DFT results

Crystal, Space group, Theory, Drude plasma frequency [eV], Fermi-surface rms average of vF [×10⁵ m/s], ρλ [×10⁻¹⁶ Ω m²], Plasma frequency along the direction where it is lowest [eV], Highest plasma frequency ωp in any direction [eV], ρλ product along the best axis [×10⁻¹⁶ Ω m²]
Ag1 Mg1 Sr1, P-62m, r²SCAN, 3.98, 5.17, 18.0, 3.69, 4.52, 14.9
NiCuAuZn, Pmmm, r²SCAN, 5.36, 7.75, 14.1, 4.12, 6.07, 10.9
Ba3 Co4 Ga4, I-42m, r²SCAN, 1.54, 1.77, 40.0, 1.19, 1.68, 33.2
Mn8 Nb3 Zn1, Cm, r²SCAN, 1.72, 1.54, 27.6, 1.53, 1.84, 24.0
Ge4 La3 Mg2, C2/m, r²SCAN, 2.36, 4.36, 41.3, 1.60, 3.14, 28.2
Te1 Zr2, C2/m, r²SCAN, 2.19, 3.01, 33.8, 2.09, 2.28, 31.5
Sr3 Te4 Y1, Cmmm, r2SCAN+rVV10, 2.97, 6.30, 35.8, 2.82, 3.21, 31.8
Ba2 Pd6 Sb1 Si1, R-3m, r²SCAN, 2.98, 4.36, 26.4, 2.44, 3.21, 23.8
La1 Sr2 Zn6, P6/mmm, r²SCAN, 4.27, 4.70, 14.3, 3.97, 4.82, 11.2
Al1 Pd3 Zr2, P6_3/mmc, r²SCAN, 3.29, 3.39, 17.0, 2.75, 4.17, 11.5
Ba1 In1 Mg1, P4/nmm, r²SCAN, 3.31, 4.85, 22.7, 1.00, 3.99, 15.6
V1 W8, I4/mmm, r²SCAN, 6.75, 8.71, 9.90, 6.69, 6.87, 9.52
Cu4 Ni1 Zn3, C2/m, r²SCAN, 6.59, 8.14, 9.63, 6.35, 6.76, 9.28
Cu1 Ga1 Mg14, P-6m2, r²SCAN, 5.07, 8.06, 16.6, 5.03, 5.14, 16.5
Ge1 La2 Pt6, C2/m, r²SCAN, 3.39, 4.63, 21.6, 3.08, 3.69, 17.4
LaAg4Ga8, I4/mmm, r²SCAN, 4.62, 7.24, 18.1, 4.18, 5.40, 13.5
Li1 Te3 Y2, Immm, r2SCAN+rVV10, 3.36, 6.02, 27.1, 2.79, 3.64, 22.4
Hf1 Rh1 Zr1, Cmcm, r²SCAN, 3.88, 4.00, 14.2, 3.30, 4.44, 11.6
Au6 Sc1 Y1, C2/m, r²SCAN, 5.34, 6.93, 12.9, 4.81, 5.70, 11.5
Al1 Ca3 Si3, C2/m, r²SCAN, 1.60, 2.92, 61.9, 1.32, 1.88, 47.3
Bi1 O6 Rh1 Ti1, P312, r²SCAN, 1.22, 1.58, 63.0, 1.12, 1.40, 45.3
Ca2 Ga3 Ge1 Ir4, P-4m2, r²SCAN, 3.95, 5.30, 17.4, 2.64, 4.47, 13.8
Ag1 Al2 Au2 Cu2, C2/m, r²SCAN, 6.32, 9.86, 12.8, 6.12, 6.64, 12.0
Ga1 Li4, R-3m, r²SCAN, 4.87, 6.80, 15.4, 3.21, 5.51, 12.6
B2 Ga1 Ru5 Ti2, P4/mbm, r²SCAN, 3.60, 3.43, 14.8, 2.57, 5.06, 8.69
Ba1 Co1 Ge1, C2/m, r²SCAN, 1.41, 2.34, 63.3, 0.65, 2.05, 31.4
CaLaY2Fe, P4/mmm, r²SCAN, 1.67, 2.20, 42.1, 1.40, 1.79, 37.0
Co1 Cr1 Nb1, Imma, r²SCAN, 3.38, 2.44, 11.3, 3.15, 3.50, 10.6
BaIn3Al, I4mm, r²SCAN, 3.79, 8.61, 31.2, 2.48, 4.30, 25.1
Ba2 Sn5 Zn3, Ibam, r²SCAN, 4.24, 8.07, 23.8, 1.88, 5.09, 17.1
Al12 Ge1 Mg16, Cm, r²SCAN, 3.67, 5.43, 22.2, 3.59, 3.81, 21.3
Ti4RhCu, Cmmm, r²SCAN, 2.87, 3.27, 20.8, 2.84, 2.90, 19.8